| Formula | System | Theory | Remark | Binding energy E<sub>b</sub> (Y<sub>Hf</sub><sup>0</sup> + Y<sub>Hf</sub><sup>+1</sup> ⇌ (Y<sub>Hf</sub>-Y<sub>Hf</sub>)<sup>+1</sup>, positive = bound) [eV] |
|---|---|---|---|---|
| m-HfO<sub>2</sub> | complex formed by an Y dopant on a Hf site and an Y dopant on a Hf site | HSE06 | the host may rearrange around Y_Hf–Y_Hf(+1); the host may rearrange around Y_Hf(+1) | 0.43 |